DFT results

crystal  space group  system  functional  result  expt.
tetragonal NiPdSi  No. 129  on the lattice of PdNiGe  r²SCAN  DOS near EF (about ±0.2 eV) 0.148 states/eV per atom; isotropically averaged Drude plasma energy 3.480 eV; basal-plane Drude plasma energy ħω_p 3.572 eV; intraband plasma energy for polarisation parallel to the c axis 3.287 eV; direction-averaged ρλ 27.38 10⁻¹⁶ Ω m²; (ρλ)_ab 25.65 10⁻¹⁶ Ω m²  -
Cs2AlGaF8  I4/mmm  -  PBEsol  static dielectric constant 8.2  -
tetragonal cadmium diarsenide  No. 98  -  HSE06  calculated Eg 0.92 eV  band gap = 1.0 eV (298 K)
tetragonal RuLa2Ca2  No. 123  -  r²SCAN  a 5.458 Å; c lattice constant 5.998 Å; ρ_calc 4.266 g/cm³; ⟨dNN⟩ 3.009 Å  -
orthorhombic cobalt(II) oxide  No. 36  -  PBEsol+SOC  magnetization M 0.00 μB per atom  -
NH4At  Imm2  -1% biaxial strain in the (001) plane  PBEsol  strain energy 0.226 meV/atom; avg. in-plane stress (+ = tension) -0.221 GPa  -
tetragonal ZrLaGe  No. 129  -  HSE06  calculated Eg 0.00 eV  -
tetragonal OCl2  No. 141  -  GW (G0W0 from r2SCAN)  calculated Eg 3.82 eV  -
rhombohedral Ga5N2P2As  No. 160  -  MACE-MPA-0 (machine-learned potential)  lowest Γ-point phonon frequency excluding acoustic modes (imaginary reported as negative) 50.10 cm^-1  -
tetragonal Be4NaAs3  No. 123  -  r²SCAN  E_form -0.30 eV per atom  -
SrAl2  P4/nmm  -  HSE06  DOS near EF (about ±0.2 eV) 0.166 states/eV per atom  -
tetragonal AlIrMo6  No. 123  -  r²SCAN  DOS near EF (about ±0.2 eV) 0.778 states/eV per atom  -
tetragonal Zn4AgInLa6  No. 139  +1.2% uniaxial strain along [001]  HSE12  calculated Eg 0.00 eV  -
rhombohedral CsCl3  No. 166  -  PBEsol  V/N 47.7 Å3/atom  -
orthorhombic TaCu3S2Te2  No. 35  -  r²SCAN  largest S–ligand distance in the first coordination shell 2.363 Å  -
triclinic Rb3CsH4Se4  No. 1  -1% uniaxial strain along [100]  r2SCAN+D3(BJ)-ATM  orientationally averaged electronic relative permittivity εr,∞ 2.867; zero-frequency electronic refractive index (directional average) 1.693  -